Ag5In (space group No. 123)
functional: PET-OMAD-S (machine-learned potential)
volume: 17.6 Å³/atom

RhPt2Al2 (space group P-3m1)
functional: hybrid DFT (HSE06)
calculated band gap: 0.00 eV

ordered Si0.5Sn0.5 (space group No. 187), biaxially strained by +0.8% in the (0001) plane
functional: hybrid DFT (HSE06)
lattice constant a: 4.260 Å
lattice constant c: 6.961 Å
density: 4.455 g/cm³
mean distance to the nearest neighbour: 2.491 Å
shortest distance from Si to its first shell of neighbours: 2.372 Å
longest distance from Si to its first shell of neighbours: 2.611 Å

W2N (space group P63/mmc), +0.8% biaxial strain in the (0001) plane
functional: DFT (PBEsol)
volume: 12.1 Å³/atom

NbTaV3 (space group No. 8)
functional: hybrid DFT (HSE06)
density of states within about 0.2 eV of the Fermi level: 0.936 states/eV per atom

CdCu2GeSSe3 (space group No. 8), under 3 GPa pressure
functional: DFT (PBEsol)
remark: doubtful: the gap is so narrow that the bands may be crossed or inverted
calculated smallest direct gap: 0.074 eV

monoclinic AsSi, under 3 GPa pressure
functional: rVV10
remark: without LO-TO splitting
top optical phonon: 504 cm-1

C3Si3Sn2 (space group No. 6), biaxially strained by +1% in the (100) plane
functional: v2-sregTM
density of states within about 0.2 eV of the Fermi level: 0.186 states/eV per atom

Sb4Se4TeS (space group P2/m), -1% biaxial strain in the (001) plane
functional: MACE-MPA-0+D3(BJ) (machine-learned potential)
lowest optical phonon at the zone centre (negative if imaginary): 43.44 cm⁻¹

CaNbP (space group No. 129)
functional: DFT (LDA)
remark: doubtful: it includes the strain energy of another functional's geometry
energy of formation: -0.89 eV/atom

AsBrCl2 (space group No. 1)
functional: HSE06+BSE
binding energy of the lowest direct exciton: 1.645 eV
energy of the lowest bright exciton: 2.503 eV

In2N2P3Sc3 (space group No. 12)
functional: optB86b-vdW
calculated band gap: 0.00 eV

Cd2S5SeZn4 (space group No. 1)
functional: HLE16
calculated band gap: 2.99 eV

CrB-type BNi, [010] axis strained uniaxially by -1.5%
functional: MACE-MPA-0 (machine-learned potential)
remark: without LO-TO splitting
top optical phonon: 706 cm-1

GeTi2 (space group No. 129)
functional: DFT (PBEsol)
lowest optical phonon at the zone centre (negative if imaginary): 121.6 cm⁻¹

Zr3SnO8 (space group Immm)
functional: DFT (LDA)
energy of mixing from SnO2 and ZrO2 in the P42/mnm structure: 21.78 meV/atom